{"formula": "Ti3TeSe6", "sg": "P-3m1", "xc": "r2SCAN+rVV10", "mean Bader basin volume (Ti) [Å³]": 9.4, "mean Bader basin volume (Te) [Å³]": 39.5, "mean Bader basin volume (Se) [Å³]": 28.0}